DFT results

Task: estimate the MACE-MPA-0 (machine-learned potential) result for TaFe₄Pd (F4̄3m, #216).
Answer: average volume per atom 13.1 A^3/atom

Task: estimate the r²SCAN result for rhombohedral double perovskite Ba₂BiSbO₆ (-1% equibiaxial strain in (0001)).
Answer: lowest optical phonon frequency at Γ (imaginary shown as negative) -39.93 cm-1, orientationally averaged electronic relative permittivity εr,∞ 4.880, long-wavelength index of refraction (isotropic average) 2.209 and extraordinary minus ordinary refractive index -0.012

Q: What does r2SCAN+rVV10+SOC give for Sn₂Zn₂SeTe₃ (R3m, #160) (remark: doubtful: it includes the strain energy of another functional's geometry)?
A: The enthalpy of formation is -0.28 eV per atom.

Q: What does GGA-PBEsol give for Ga₂BiAsO₈ (Cmmm, #65)?
A: The bulk modulus B is 182 GPa.

Task: estimate the HSE result for SnPb₃F₄Br₄ (Cm, #8) (ε_[010] = +1.6%, uniaxial).
Answer: theoretical minimum direct energy gap 3.324 eV

Task: estimate the PET-OMat-S (machine-learned potential) result for Cd4SSe3 (R3m) (+2% biaxial strain in the (0001) plane, other dimensions held).
Answer: lowest optical phonon frequency at Γ (imaginary shown as negative) 29.82 cm-1

Task: estimate the r²SCAN result for KBeP (P6̄m2, #187).
Answer: theoretical minimum direct energy gap 1.661 eV

Task: estimate the SevenNet-0+D3(BJ) (machine-learned potential) result for BeHg₃S₂Se₂ (Fmm2, #42) (-2% equibiaxial strain in (001)).
Answer: strain energy per atom 3.111 meV per atom and mean in-plane stress (negative in compression) -1.072 GPa